Calculated properties

When Sn2TeAt2 (No. 166) is calculated with HSE06, the calculated minimum direct band gap is 0.87 eV, the calculated E_g (with SOC) is 0.49 eV and the calculated lowest direct bandgap including spin-orbit interaction is 0.49 eV.